Simulation summary

crystal  space group  system  functional  remark  energy of formation [eV]
Zn7S4Se3  Cm  neutral S vacancy (site 4 of 4), 28-atom cell, from the pure elements  DFT (LDA)  doubtful: it includes the strain energy of another functional's geometry  4.34
ordered YIn0.5Al0.5N2  Pm  neutral V_Y center (site 1 of 2), supercell size: 32 atoms, reference: pure elements  MACE-MPA-0 (machine-learned potential)  -  7.56
PdPt3S4  P42/m  neutral V_Pt center (site 1 of 2), supercell size: 32 atoms, reference: pure elements  DFT-PBEsol  -  2.12
LaTa2N4  Cmcm  neutral V_N center (next to 2 Ta), supercell size: 42 atoms, reference: pure elements  DFT-PBEsol  -  2.74
Co3Ni5  P2/m  neutral C_i center, 32-atom host supercell, Ni-rich regime  DFT-HSE06  doubtful: it includes the strain energy of another functional's geometry  1.28
Na2LiTlCl6  R3  neutral V_Cl center (site 1 of 2), supercell size: 40 atoms, reference: pure elements  DFT-r2SCAN  -  2.00
Zr3N2  R-3c  neutral Zr vacancy, 30-atom cell, N-rich  PET-MAD-S 1.6 (machine-learned potential)  -  1.44
GeSi3  P31m  neutral Li interstitial, 72-atom cell, Si-rich  DFT (LDA)  doubtful: it includes the strain energy of another functional's geometry  -0.07
MnAuCu6  P-6m2  neutral V_Cu center (site 1 of 2), supercell size: 24 atoms, reference: pure elements  DFT-PBEsol  not the ground state  1.03
MnGaAl  P42/mmc  neutral Mn_Ga center, supercell size: 24 atoms, reference: pure elements  DFT-r2SCAN  -  1.17
Hf3CrAl2C2  P3m1  neutral O_i center, supercell size: 32 atoms, reference: pure elements  DFT-PBEsol  -  -4.20
YNi3Si2  P63/mmc  neutral V_Si center, supercell size: 36 atoms, reference: pure elements  DFT-r2SCAN  -  2.89
MoPtNi2  I4/mmm  neutral V_Pt center, supercell size: 32 atoms, reference: pure elements  optB88-vdW  doubtful: it includes the strain energy of another functional's geometry  1.98
SnHf2MoS8  C2/m  neutral S vacancy (next to 2 Hf and 1 Sn), 24-atom cell, from the pure elements  DFT-HSE06  doubtful: it includes the strain energy of another functional's geometry  2.08
Mg2Au  Pnma  neutral V_Mg center (site 1 of 2), 24-atom host supercell, Mg-rich regime  DFT-HSE06  doubtful: it includes the strain energy of another functional's geometry  1.15
Ni3O4  Cmmm  neutral V_O center (5-fold site), 28-atom host supercell, O-rich regime  DFT-r2SCAN  doubtful: the cells may be in different spin or electronic states, so their differences needn't come from the stated change  -3.28
CuSnBiSe3  P21/m  neutral V_Bi center, supercell size: 24 atoms, reference: pure elements  DFT (LDA)  doubtful: it includes the strain energy of another functional's geometry  1.44
HfZrIr4Zn2  P4/mmm  neutral Ir vacancy, 32-atom cell, from the pure elements  DFT (LDA)  doubtful: it includes the strain energy of another functional's geometry  1.78
Sc6PtSe2  P-62m  neutral V_Sc center (11-fold site), supercell size: 27 atoms, reference: pure elements  DFT-r2SCAN  -  0.98
Rb3KH4  Pm-3m  neutral K vacancy, 32-atom cell, from the pure elements  PET-OMat-S+D3(BJ) (machine-learned potential)  -  1.85
La2Ni2Sn  P4/mbm  neutral V_Ni center, supercell size: 30 atoms, reference: pure elements  MS-B86bl  doubtful: it includes the strain energy of another functional's geometry  0.26
TaNb2MoS8  Pmm2  neutral Mo_Nb center (site 2 of 2), supercell size: 24 atoms, reference: pure elements  SevenNet-l3i5 (machine-learned potential)  doubtful: it includes the strain energy of another functional's geometry  0.32
Y8GeP3Te4  R-3m  neutral Y interstitial, 32-atom cell, from the pure elements  DFT-PBEsol  -  4.14
TlYbS2  R-3m  neutral V_S center, supercell size: 28 atoms, reference: pure elements  DFT-HSE06  doubtful: it includes the strain energy of another functional's geometry  -0.02
Y8InSn5  I-4  neutral Y vacancy (site 2 of 2), 28-atom cell, from the pure elements  DFT-r2SCAN  -  3.05
Hf6Ta2C5N3  Pm  neutral N vacancy (site 2 of 3), 32-atom cell, from the pure elements  PET-OMAD-S (machine-learned potential)  -  2.79
AgBrCl  -  neutral V_Ag center in a sheet, supercell size: 36 atoms, reference: pure elements  DFT-HSE06  doubtful: it includes the strain energy of another functional's geometry  1.31
Sr3Ag2In9  C2/m  neutral H_i center, supercell size: 28 atoms, reference: pure elements  DFT-PBEsol  -  0.29
ordered In0.2Al0.8As0.4Sb0.6  Cm  neutral Sb_As center (site 2 of 2), supercell size: 30 atoms, reference: pure elements  PET-OMAD-S (machine-learned potential)  -  0.54
Ti3WMo2B4  Amm2  neutral B vacancy (site 1 of 3), 30-atom cell, from the pure elements  DFT-r2SCAN  -  2.93
InCoSb  F-43m  neutral In_Co center, supercell size: 24 atoms, reference: pure elements  DFT-HSE06  doubtful: it includes the strain energy of another functional's geometry  0.59
BaMg4Pd  Pmma  neutral V_Ba center, supercell size: 24 atoms, reference: pure elements  DFT-PBEsol  -  2.07